DFT results

crystal	symmetry	system	functional	remark	²⁹Si HFC A_xx (principal value of smallest magnitude) [MHz]	middle principal silicon-29 HFC value by magnitude [MHz]	largest-magnitude principal component of A(²⁹Si) [MHz]
elemental silicon-I	-	Ag(Si) defect, charge -2, spin 1/2, about C1 symmetry, nucleus: Si with 4 Si at 2.35 to 2.36 Å, 3.84 Å from the atom with the most spin	DFT-HSE06	the isotropic part lacks core polarization	-17.4	-17.9	-26.4
β-Si3N4	P63/m	C on N's site next to interstitial H, charge -1, spin 1/2, on the N site with 3 Si at a mean 1.74 Å, about Cs symmetry, nucleus: Si with 4 N at 1.70 to 1.73 Å, 3.12 Å from the atom with the most spin	DFT-HSE06	this charge is never the stable one; the isotropic part lacks core polarization	-119	-120	-138
α-quartz silicon(IV) oxide	P3₂21	Zr(Si) defect, charge -1, spin 1/2, about C2 symmetry, nucleus: Si with 4 O at 1.60 to 1.62 Å, 4.96 Å from the atom with the most spin, mean of 2 alike	DFT-HSE06	a lower, rearranged state exists; the isotropic part lacks core polarization	-4.71	-4.83	-5.43
4H-carborundum	P6₃mc	Coᵢ defect, 4H polytype, charge +1, spin 1, about C3v symmetry, nucleus: Si with 4 C at 1.86 to 1.93 Å and 1 Co at 2.52 Å, 2.52 Å from the atom with the most spin, mean of 3 alike	DFT-HSE06	the isotropic part lacks core polarization	-5.52	-6.56	-8.63